DFT results

Mobile holes (h⁺) in CaO₃Ti (#63) was studied in HSE06+SOC, where its Seebeck coefficient (1e+18 cm⁻³ doping, 900 K) equals 778 uV/K, its Seebeck coefficient (1e+19 cm⁻³ doping, 900 K) equals 580 uV/K, its Seebeck coefficient (1e+20 cm⁻³ doping, 900 K) equals 382 uV/K and its Seebeck coefficient (1e+21 cm⁻³ doping, 900 K) equals 197 uV/K.